Simulation summary

## PtSiS in Pca21
r2SCAN+SOC results
Seebeck coefficient along a at zero doping and T = 900 K: -271 μV/K
thermoelectric power of the undoped crystal parallel to the b axis at 900 K: -28 μV/K
intrinsic S$_{cc}$(900 K): -340 μV/K